## Ta2Mo16H3Te24 (space group P-1)
DFT-r2SCAN results
density: 7.37 g/cm3
decomposition energy ΔEd (compound minus competing phases): 18 meV atom⁻¹
cohesive energy: 4.03 eV per atom
electronic density of states at the Fermi level N(EF): 0.39 per eV per atom

## Lu5Sc2NbSn16 (space group P-1)
DFT-r2SCAN results
calculated band gap: 0.00 eV

## SrCa3CdO5 (space group Immm), ion: Cu, by: interstitial, directions: 1
r2SCAN (on a learned potential's structures, which DFT didn't relax again where its forces were small, with any size correction from that potential's own relaxations) results
interstitial Cu migration barrier along the lowest-energy path: 3.11 eV

## SrCa5Cd2O8 (space group Cmmm)
DFT-HSE06 results
calculated band-gap energy (incl. SOC): 3.31 eV